DFT results

At the r2SCAN+D4 level, Ag(NO3)2 (space group C2/c) shows a ΔH_f of -0.23 eV/atom.